Computed values

crystal	space group	case	method	result
Li-Ir-Al compound LiIr4Al3	#139	-	r2SCAN	volume 13.0 Å³ per atom
ScIr7	Fm-3m	(110) surface	r2SCAN	γ_surf 2.76 J/m^2